{"formula": "rhombohedral zinc hexafluorozirconate", "sg": "#148", "case": "uniaxial strain ε = +1.6% along [0001]", "xc": "DFT (PBEsol)", "lowest Γ-point phonon frequency excluding acoustic modes (imaginary reported as negative) [cm⁻¹]": 26.81, "⟨ε_∞⟩": 2.231, "mean long-wavelength refractive index": 1.494, "refractive index difference n_e − n_o": 0.007}
{"formula": "monoclinic NbTi3Si4", "sg": "#6", "xc": "HSE06 hybrid DFT", "formation energy per atom [eV atom⁻¹]": -0.8}
{"formula": "GaAl2P3", "sg": "P3m1", "case": "-3.6% biaxial strain in the (0001) plane", "xc": "PET-MAD-S 1.6+D3(BJ) (machine-learned potential)", "energy difference ΔE with respect to the unstrained lattice [meV/atom]": 32.91, "direction-averaged in-plane stress σ_ip (positive for tension) [GPa]": -7.705}
{"formula": "orthorhombic ordered BeSe0.25S0.75", "sg": "#38", "xc": "TM", "BeS–BeSe mixing energy (P42/mnm endmembers as reference) [meV/atom]": 10.72}